Simulation summary

## Ge₃Si₃N₈ [#174], biaxial ε∥ = +0.5%, (0001) plane
DFT (PBEsol) results
average electron effective mass: 0.36 m0

## ScAuNa₂F₆ [#225]
DFT (PBE) results
average electron effective mass: 0.63 m0

## Ti₂BiNaO₆ [#121]
DFT (PBEsol) results
remark: doubtful
average electron effective mass: 0.89 m0

## Zr₂CaSr₂O₇ [#107], lattice fixed to that of Sr₂CaTi₂O₇
DFT (PBE) results
average electron effective mass: 0.48 m0